Computed values

TiNb5Mn6 in Immm was studied in r2SCAN meta-GGA, where its average interband dielectric loss factor ε″ over the 800–2500 nm band equals 17.
Within r2SCAN+rVV10, PaHSeI in R3m is found to have an average interband dielectric loss factor ε″ over the 800–2500 nm band of 2.2.
Within r2SCAN meta-GGA, Sn₄Ag₄Y₂La in No. 71 is found to have an average interband dielectric loss factor ε″ over the 800–2500 nm band of 20.
Within r2SCAN meta-GGA, ZnFeGe in No. 47 is found to have an average interband dielectric loss factor ε″ over the 800–2500 nm band of 20.
NbTeSe4 in C2/c was studied in r2SCAN+rVV10, where its average interband dielectric loss factor ε″ over the 800–2500 nm band equals 18.
Ga₄Ru₂Zr₃ in No. 12 was studied in r2SCAN meta-GGA, where its average interband dielectric loss factor ε″ over the 800–2500 nm band equals 35.
Within r2SCAN meta-GGA, PtZr₄N₂ in No. 63 is found to have an average interband dielectric loss factor ε″ over the 800–2500 nm band of 34.
Within r2SCAN meta-GGA, IrHf₃Si₃ in No. 12 is found to have an average interband dielectric loss factor ε″ over the 800–2500 nm band of 32.
Within r2SCAN meta-GGA, InPdZr₂ in No. 123 is found to have an average interband dielectric loss factor ε″ over the 800–2500 nm band of 35.
Within r2SCAN meta-GGA, NiPtP in Pmn21 is found to have an average interband dielectric loss factor ε″ over the 800–2500 nm band of 46.
Within r2SCAN meta-GGA, ZnAu₄Ac₂Si₃ in No. 115 is found to have an average interband dielectric loss factor ε″ over the 800–2500 nm band of 28.
Within r2SCAN meta-GGA, MoTi₂ in No. 62 is found to have an average interband dielectric loss factor ε″ over the 800–2500 nm band of 52.
Ga₃Zn₄La₂Ge in No. 115 was studied in r2SCAN meta-GGA, where its average interband dielectric loss factor ε″ over the 800–2500 nm band equals 39.
PtY in No. 63 was studied in r2SCAN meta-GGA, where its average interband dielectric loss factor ε″ over the 800–2500 nm band equals 23.
FeMn₂Si in No. 139 was studied in r2SCAN meta-GGA, where its average interband dielectric loss factor ε″ over the 800–2500 nm band equals 28.
Zr2GeC MAX phase in P63/mmc was studied in r2SCAN meta-GGA, where its average interband dielectric loss factor ε″ over the 800–2500 nm band equals 21.
Co₃Zr₂Sc in No. 123 was studied in r2SCAN meta-GGA, where its average interband dielectric loss factor ε″ over the 800–2500 nm band equals 15.
YMg2In in P4/mmm was studied in r2SCAN meta-GGA, where its average interband dielectric loss factor ε″ over the 800–2500 nm band equals 23.
CuZrSc₂O in No. 123 was studied in r2SCAN meta-GGA, where its average interband dielectric loss factor ε″ over the 800–2500 nm band equals 24.
Within r2SCAN+rVV10, Ta₃Te₄Se₂ in No. 12 is found to have an average interband dielectric loss factor ε″ over the 800–2500 nm band of 18.
Ag₂LaSi₂ in No. 129 was studied in r2SCAN meta-GGA, where its average interband dielectric loss factor ε″ over the 800–2500 nm band equals 30.
Within r2SCAN+rVV10, P₂Te in No. 12 is found to have an average interband dielectric loss factor ε″ over the 800–2500 nm band of 12.
Within r2SCAN meta-GGA, RhCoLa₂N in No. 123 is found to have an average interband dielectric loss factor ε″ over the 800–2500 nm band of 31.
BiZnAu₅ in No. 123 was studied in r2SCAN meta-GGA, where its average interband dielectric loss factor ε″ over the 800–2500 nm band equals 70.
IrRh₂Ta in No. 123 was studied in r2SCAN meta-GGA, where its average interband dielectric loss factor ε″ over the 800–2500 nm band equals 28.
Au₂AgPd₃ in No. 65 was studied in r2SCAN meta-GGA, where its average interband dielectric loss factor ε″ over the 800–2500 nm band equals 23.
Within r2SCAN meta-GGA, Zn₂AuCu₆ in No. 12 is found to have an average interband dielectric loss factor ε″ over the 800–2500 nm band of 12.
CaCu2GaSi in Imm2 was studied in r2SCAN meta-GGA, where its average interband dielectric loss factor ε″ over the 800–2500 nm band equals 18.
PdNiLaSb₂ in No. 129 was studied in r2SCAN meta-GGA, where its average interband dielectric loss factor ε″ over the 800–2500 nm band equals 30.
Within r2SCAN meta-GGA, InPd₁₄Y in No. 123 is found to have an average interband dielectric loss factor ε″ over the 800–2500 nm band of 49.
Within r2SCAN meta-GGA, NiMgSi₂ in No. 11 is found to have an average interband dielectric loss factor ε″ over the 800–2500 nm band of 15.
Ga₃Ir₄ZrCa₂ in No. 115 was studied in r2SCAN meta-GGA, where its average interband dielectric loss factor ε″ over the 800–2500 nm band equals 26.